Rb2TeBr3Cl3 in Fmm2
functional: DFT-LDA
electron band mass: 0.37 mₑ